When copper on the gallium site with added hydrogen near the interface of a-Al2O3 on a-InGaZnO4 (1.9 Å into the amorphous InGaZnO4 from interface 1) is calculated with r²SCAN (remark: one site in one model; a metastable level in HSE06; the glass itself may hold the carrier; the same calculation in HSE06 missed its lab check), the transition level above valence band of amorphous InGaZnO4 (+1/0) is 0.40 eV.

We ran rev-vdW-DF2 on the (103) face of Al3Ti [I4/mmm] (outer planes as cut: Al/Ti/Al/Al at depths of 0.0/0.6/1.1/1.7 Å, axes: 3.8 × 3.8 × 8.6 Å) (remark: not checked against measurements) and found that its work function is 4.3 eV.

We ran r2SCAN+rVV10//rev-vdW-DF2 on the surface reaction NH2NH_ads → NH2N_ads + H_ads on single-crystal Rh(211) (remark: not checked against measurements; the slab's lower magnetic state isn't used) and found that its reaction energy (each species adsorbed separately) is 0.02 eV.

We ran DD-PBE0 on HSE06 geometries on Cu on Hf's site in monoclinic HfO2 [P21/c] (charge 0, spin 1/2, about C1 symmetry, nucleus: Cu with 4 O at 1.81 to 1.89 Å, part of the defect, 3.06 Å from the atom with the most spin) (remark: transition-metal guests' couplings missed their lab check; a lower, rearranged state exists) and found that its isotropic ⁶³Cu hyperfine coupling a is -4.59 MHz and its axial ⁶³Cu hyperfine coupling b (A∥ = a + 2b) is 2.28 MHz.